Computed values

The (10-11) surface of hexagonal ZrO (P-62m) (10.4 Å film) was studied in r²SCAN, where its average nearest-neighbor distance ⟨dNN⟩ equals 2.134 Å, its film thickness measured between the outermost atomic centers equals 9.592 Å and its shortest interatomic contact equals 2.030 Å.
The (100) face of monoclinic BaSnNb2O8 (C2/m, No. 12) (9.0 Å thick) was studied in HSE, where its average nearest-neighbor distance ⟨dNN⟩ equals 1.885 Å, its film thickness measured between the outermost atomic centers equals 8.222 Å and its shortest interatomic contact equals 1.719 Å.
The (001) surface of NdTeCl (P4/nmm) (8.0 Å film) was studied in GGA-PBEsol, where its average nearest-neighbor distance ⟨dNN⟩ equals 3.037 Å, its film thickness measured between the outermost atomic centers equals 5.958 Å and its shortest interatomic contact equals 2.904 Å.
Within GGA-PBEsol, the (100) face of tetragonal PuOs2Si2 (I4/mmm, No. 139) (8.2 Å thick) is found to have an average nearest-neighbor distance ⟨dNN⟩ of 2.507 Å, a film thickness measured between the outermost atomic centers of 6.275 Å and a shortest interatomic contact of 2.341 Å.
The (100) surface of ZrAu2 (I4/mmm) (7.1 Å film) was studied in r²SCAN, where its average nearest-neighbor distance ⟨dNN⟩ equals 2.814 Å, its film thickness measured between the outermost atomic centers equals 5.227 Å and its shortest interatomic contact equals 2.793 Å.
Within r²SCAN, the (10-10) surface of La3In2Ge (P-3m1) (9.3 Å film) is found to have an average nearest-neighbor distance ⟨dNN⟩ of 3.142 Å, a film thickness measured between the outermost atomic centers of 7.710 Å and a shortest interatomic contact of 3.064 Å.
The (110) face of orthorhombic CaBiO2I (Cmcm, No. 63) (20.9 Å thick) was studied in HSE, where its average nearest-neighbor distance ⟨dNN⟩ equals 2.454 Å, its film thickness measured between the outermost atomic centers equals 20.02 Å and its shortest interatomic contact equals 2.141 Å.
The (110) face of orthorhombic In5AlAs3Sb3 (Amm2, No. 38) (8.2 Å thick) was studied in GGA-PBEsol, where its average nearest-neighbor distance ⟨dNN⟩ equals 2.766 Å, its film thickness measured between the outermost atomic centers equals 6.870 Å and its shortest interatomic contact equals 2.701 Å.
Within HSE, the (100) face of monoclinic Sc4GeO8 (C2/m, No. 12) (15.1 Å thick) is found to have an average nearest-neighbor distance ⟨dNN⟩ of 1.947 Å, a film thickness measured between the outermost atomic centers of 12.87 Å and a shortest interatomic contact of 1.722 Å.
A nanosheet of monoclinic SnPtSe4 (C2/m, No. 12) (2-layer slab) was studied in r2SCAN+rVV10, where its average nearest-neighbor distance ⟨dNN⟩ equals 2.552 Å, its geometric thickness (center to center of the outermost atoms) equals 8.970 Å and its average layer spacing d_avg equals 5.958 Å.
Within GGA-PBEsol, the (001) face of tetragonal IrCo (I41/amd, No. 141) (3.7 Å thick) is found to have an average nearest-neighbor distance ⟨dNN⟩ of 2.432 Å, a film thickness measured between the outermost atomic centers of 1.744 Å and a shortest interatomic contact of 2.405 Å.
The (110) face of orthorhombic PbZrF6 (Cmme, No. 67) (6.2 Å thick) was studied in HSE, where its average nearest-neighbor distance ⟨dNN⟩ equals 2.072 Å, its film thickness measured between the outermost atomic centers equals 5.368 Å and its shortest interatomic contact equals 1.991 Å.
Within r²SCAN, the (11-20) face of rhombohedral YHfN2 (R-3m, No. 166) (8.2 Å thick) is found to have an average nearest-neighbor distance ⟨dNN⟩ of 2.203 Å, a film thickness measured between the outermost atomic centers of 6.886 Å and a shortest interatomic contact of 2.112 Å.
Within GGA-PBEsol, the (100) face of orthorhombic NiAl2 (Immm, No. 71) (6.2 Å thick) is found to have an average nearest-neighbor distance ⟨dNN⟩ of 2.502 Å, a film thickness measured between the outermost atomic centers of 4.708 Å and a shortest interatomic contact of 2.408 Å.
Within r²SCAN, the (100) face of tetragonal YOCl (9.7 Å thick) is found to have an average nearest-neighbor distance ⟨dNN⟩ of 2.431 Å, a film thickness measured between the outermost atomic centers of 7.942 Å and a shortest interatomic contact of 2.141 Å.
The (110) face of tetragonal PdAuAgCu (P4mm, No. 99) (8.1 Å thick) was studied in r²SCAN, where its average nearest-neighbor distance ⟨dNN⟩ equals 2.624 Å, its film thickness measured between the outermost atomic centers equals 6.237 Å and its shortest interatomic contact equals 2.535 Å.